As measured, SiO2 (phase not stated) has a band gap of 9.2 eV.
Task: estimate the r²SCAN result for monoclinic SiO<sub>2</sub> (space group Cc, No. 9).
Answer: r²SCAN bandgap excluding SOC 6.35 eV

Task: estimate the r²SCAN result for monoclinic BiSr<sub>4</sub>SbBr<sub>2</sub> (space group P2/m, No. 10).
Answer: r²SCAN bandgap excluding SOC 1.17 eV

Task: estimate the r²SCAN result for BaAl2Si2O8 (space group P-3m1).
Answer: r²SCAN bandgap excluding SOC 4.90 eV

Task: estimate the r²SCAN result for tetragonal AcLaO<sub>2</sub>Se (space group I4mm, No. 107).
Answer: r²SCAN bandgap excluding SOC 3.03 eV

Q: What does r²SCAN give for orthorhombic ordered Na<sub>0.5</sub>Li<sub>0.5</sub>LuF<sub>4</sub> (space group Cmcm, No. 63)?
A: The r²SCAN bandgap excluding SOC is 7.46 eV.

Q: What does r²SCAN give for Tl2Cr2O7 (space group P-1)?
A: The r²SCAN bandgap excluding SOC is 2.28 eV.

Task: estimate the r²SCAN result for K3GaS3 (space group P21/c).
Answer: r²SCAN bandgap excluding SOC 3.49 eV

Q: What does r²SCAN give for trigonal Nb<sub>3</sub>SBr<sub>3</sub>Cl<sub>4</sub> (space group P3m1, No. 156)?
A: The r²SCAN bandgap excluding SOC is 0.96 eV.

Q: What does r²SCAN give for Li2PaF7 (space group C2/c)?
A: The r²SCAN bandgap excluding SOC is 4.70 eV.

Q: What does r²SCAN give for triclinic C<sub>11</sub>H<sub>16</sub>N<sub>2</sub>O<sub>3</sub> (space group P-1, No. 2)?
A: The r²SCAN bandgap excluding SOC is 3.90 eV.

Q: What does r²SCAN give for RaSrCl4 (space group P4/mmm)?
A: The r²SCAN bandgap excluding SOC is 5.61 eV.

Task: estimate the r²SCAN result for C16H15N3O2 (space group Cc).
Answer: r²SCAN bandgap excluding SOC 2.83 eV

Task: estimate the r²SCAN result for triclinic Hf<sub>3</sub>Lu<sub>4</sub>O<sub>12</sub> (space group P-1, No. 2).
Answer: r²SCAN bandgap excluding SOC 5.04 eV

Task: estimate the r²SCAN result for orthorhombic ordered PbZr<sub>0.2</sub>Ti<sub>0.8</sub>O<sub>3</sub> (space group Cmm2, No. 35).
Answer: r²SCAN bandgap excluding SOC 2.30 eV

Task: estimate the r²SCAN result for BiAsSe3 (space group P21/m).
Answer: r²SCAN bandgap excluding SOC 0.54 eV

Q: What does r²SCAN give for monoclinic CeRb<sub>2</sub>Se<sub>3</sub> (space group C2/m, No. 12)?
A: The r²SCAN bandgap excluding SOC is 1.16 eV.

Q: What does r²SCAN give for tetragonal ordered Cd<sub>0.5</sub>Zn<sub>0.5</sub>SnSb<sub>2</sub> (space group I-4, No. 82)?
A: The r²SCAN bandgap excluding SOC is 0.07 eV.

Task: estimate the r²SCAN result for tetragonal KAtBr<sub>4</sub> (space group I4/mcm, No. 140).
Answer: r²SCAN bandgap excluding SOC 2.11 eV

Task: estimate the r²SCAN result for monoclinic ThCs<sub>2</sub>Br<sub>4</sub>F<sub>2</sub> (space group C2/m, No. 12).
Answer: r²SCAN bandgap excluding SOC 4.71 eV

Experimentally, Rb3Sb2Br9 (P-3m1) has an optical gap of 2.48 eV.
Q: What does r²SCAN give for trigonal Rb<sub>3</sub>Sb<sub>2</sub>Br<sub>9</sub> (space group P-3m1, No. 164)?
A: The r²SCAN bandgap excluding SOC is 1.99 eV.

Task: estimate the r²SCAN result for Cs4OF2 (space group Pbam).
Answer: r²SCAN bandgap excluding SOC 2.46 eV

Task: estimate the r²SCAN result for monoclinic Ga<sub>2</sub>CaBr<sub>4</sub> (space group C2/m, No. 12).
Answer: r²SCAN bandgap excluding SOC 2.45 eV

Q: What does r²SCAN give for K2ZrI4Cl2 (space group C2/m)?
A: The r²SCAN bandgap excluding SOC is 2.03 eV.

Experiment gives SiC (P63mc) a band gap of 2.86 eV (8H, indirect, exciton gap).
Task: estimate the r²SCAN result for 8H-SiC.
Answer: r²SCAN bandgap excluding SOC 2.13 eV